rev-vdW-DF2 gives a (110) film of YPd2Sn (about 7 Å thick, with Rh for the outermost Pd) a workfunction of 3.87 eV.
DFT (PBEsol) gives the (11-20) surface plane of VCoSi [P63mc] (5.8-Å-thick slab) a workfunction of 4.95 eV.
DFT (r2SCAN) gives the (110) surface plane of Ni4Zn [I4/m] (11.7-Å-thick slab) (remark: doubtful) a workfunction of 4.37 eV.
DFT (r2SCAN) gives the (001) surface plane of titanium aluminide [I41/amd] (13.1-Å-thick slab) a workfunction of 4.16 eV.
DFT (LDA) predicts that the (001) surface of Sc2W2C3 [C2/m] (15.5 Å film) has a workfunction of 4.57 eV.
hybrid DFT (HSE06) predicts that the (110) surface of HfZr2NbN4 [P4/mmm] (9.0 Å film) has a workfunction of 2.19 eV.
DFT (PBEsol) predicts that the (11-20) surface plane of Ru2Ni3Cu2 [R3m] (3.9-Å-thick slab) has a workfunction of 4.49 eV.
hybrid DFT (HSE06) gives the (100) surface plane of Nb3MoCN2 [Immm] (8.7-Å-thick slab) a workfunction of 3.19 eV.